Simulation summary

HSE06 gives TiSeS2 [No. 11] a net magnetic moment of 0.0 μB/atom. r2SCAN gives Cu2SiP2 [No. 122] a volume of 16 Å³/atom. HSE06 gives Y2Zn3N4 [No. 156] a calculated band gap of 2.0 eV. r²SCAN+rVV10 gives Li4Mn2N2S [No. 139] a formation energy of -0.8 eV/atom. r²SCAN+rVV10 gives BaGa2SiSe6 [No. 1] a volume of 26 Å³/atom. r2SCAN gives ThPdAsN [P4/nmm] an energy above competing phases of -80 meV/atom and a states at Fermi level of 0.39 per eV per atom. r2SCAN predicts that HfV6Sn2Ge4 [P6/mmm] has a volume of 16 Å³/atom. r2SCAN gives Cu2FeVO4 [No. 11] a volume of 11 Å³/atom.